Calculated properties

Within HSE, MnGaSn (I4/mmm) is found to have a density of states within about 0.2 eV of the Fermi level of 0.351 states/eV per atom, a spin polarisation near the Fermi level of -30.25 % and a largest spin moment on one atom of 3.722 μB. Within r2SCAN+D3(BJ), a neutral S vacancy (site 1 of 4) in MgZn7S4Se4 (P3m1) (48-atom cell) is found to have a calculated widest gap near the Fermi level of 1.788 eV and a calculated gap between filled and empty levels of 1.788 eV. SrIrGe3 (I4mm) was studied in r²SCAN, where its formation energy equals -0.58 eV per atom. Within GGA-PBEsol, V<sub>Se</sub><sup>0</sup> (next to 4 Pd) in CuPd<sub>5</sub>Se<sub>8</sub> (I-4m2) (pure-element reservoirs, 28-atom supercell) is found to have a formation energy of 1.59 eV.